Computed values

PBE0 predicts that the Sr_{La}–Sr_{La} center in hexagonal La₂O₃ in P3̄m1 (remark: the host may rearrange around Sr_La–Sr_La(0)) has a (0/2−) level relative to the valence band maximum of 1.60 eV.